First-principles data

Crystal & Symmetry & Case & Theory & Remark & Result \\
\hline
ordered Al$_{0.5}$Ga$_{0.5}$P & Pmmn, no. 59 & (001) slab, 14.4-Å-thick slab & LDA & - & work function 5.10 eV \\
CNb$_{2}$Sn MAX phase & P6$_{3}$/mmc, no. 194 & neutral Sn monovacancy (V$_{Sn}$), 32-atom cell, μ$_{i}$ = μ$_{i}$(pure element) & PBEsol & - & formation energy 1.88 eV \\
Ge3Si7 & Cm & neutral Ge-on-Si antisite (site 4 of 7), 30-atom cell, Si-rich & PBE & - & formation energy -0.02 eV \\
Al$_{2}$CuO$_{4}$ spinel & - & - & LDA & - & net magnetic moment 0.14 μB/atom \\
CN$_{2}$Zr$_{3}$ & I4/mmm, no. 139 & (001) slab, 20.9-Å-thick slab & PBE & - & surface energy 1.13 J/m2 \\
GaAlN2 & Pmn21 & (100) surface, 9.4 Å film & PBE & - & electron affinity 3.38 eV \\
L12 Au$_{3}$Pt & Pm$\bar{3}$m, no. 221 & - & PBE & doubtful: it includes the strain energy of another functional's geometry & formation energy 0.08 eV/atom \\
ordered GaP$_{0.4}$As$_{0.6}$ & Cm, no. 8 & neutral As antisite on the P site (As$_{P}$), 30-atom cell, μ$_{i}$ = μ$_{i}$(pure element) & r2SCAN & - & formation energy 0.12 eV \\
PRu$_{2}$ & Fm$\bar{3}$m, no. 225 & (111) slab, 15.8-Å-thick slab & PBEsol & - & density of states within about 0.2 eV of the Fermi level 1.234 states/eV per atom \\
Cu$_{3}$In$_{2}$O$_{6}$Sc & C2/m, no. 12 & - & r2SCAN & - & calculated band gap 1.39 eV \\
PbSSeSn & R3m, no. 160 & (11$\bar{2}$0) slab, 8.4-Å-thick slab & HSE06 & - & calculated smallest direct gap 1.529 eV \\
Ge$_{2}$N$_{4}$Sn & R3m, no. 160 & - & PET-OMat-S (machine-learned potential) & - & volume 11.4 Å³/atom \\
Sc2InN3 & P-3m1 & - & PBEsol & - & volume 11.6 Å³/atom \\
CFKO$_{3}$Sr & P$\bar{6}$m2, no. 187 & - & SevenNet-l3i5+D3(BJ) (machine-learned potential) & - & formation energy -2.51 eV/atom \\
MgRh & - & (110) thin film, thickness ~11 Å, Ir replacing the outermost Rh atoms & PBEsol & - & work function 4.41 eV \\
H$_{2}$MgNi & P4/mmm, no. 123 & neutral Ni monovacancy (V$_{Ni}$), 32-atom supercell, +1% in-plane biaxial strain, (001)-oriented in the ordered crystal's frame, pure-element reservoirs & MACE-MPA-0 (machine-learned potential) & - & formation energy 0.34 eV \\